Calculated properties

compound	case	method	remark	average first-shell distance around rhenium [Å]	distance from Re to its closest neighboring atom [Å]	maximum nearest-neighbour distance of Re [Å]	displacement Δr of Re relative to the host lattice site [Å]	spin magnetic moment per dopant atom [μ_B]	average first-shell distance around the replaced atom in the undoped lattice [Å]
2H-WSe2 (P63/mmc) with Re on 2% of the W sites (3.2×10²⁰ cm⁻³)	bulk layered crystal, periodic array of neutral dopants, at the undoped r2SCAN+rVV10 lattice, site symmetry mm2	r2SCAN+rVV10	not checked against measurements; another form is close in energy, and other methods may prefer it	2.518	2.483	2.535	0.16	0.99	2.533